According to DFT (r2SCAN), the F_i-Bi_Ge complex in diamond-cubic Ge (Fd-3m) (C3v-symmetric defect of charge 0, computed at the measured unit-cell dimensions) (remark: the cell may be too small; may depend on the cell's size and k-points) has a F–Ge bond length at the defect of 1.950 Å and a total spin magnetic moment of 0 μB.